WRh$_{3}$ intermetallic [#59] | r2SCAN meta-GGA | zz component of the W electric-field-gradient tensor in its principal axis system: 6.24 ×10²¹ V/m² | W-site field-gradient asymmetry parameter: 0.23
silver(I) chromate [#227] | r2SCAN meta-GGA | zz component of the Ag electric-field-gradient tensor in its principal axis system: 5.40 ×10²¹ V/m² | Ag-site field-gradient asymmetry parameter: 0.00 | zz component of the Cr electric-field-gradient tensor in its principal axis system: 0.00 ×10²¹ V/m² | zz component of the O electric-field-gradient tensor in its principal axis system: 4.68 ×10²¹ V/m² | O-site field-gradient asymmetry parameter: 0.00 | absolute value of the nuclear quadrupole coupling constant of oxygen: 2.90 MHz